Crystal, Symmetry, Method, Remark, ΔH_mix relative to LaRh2Zn3 (P6/mmm) and LaRh2In3 (P6/mmm) [meV atom⁻¹]
LaRh2ZnIn2, Cccm, DFT-PBEsol, doubtful: the cell and its end members may not have kept one structure, 11.97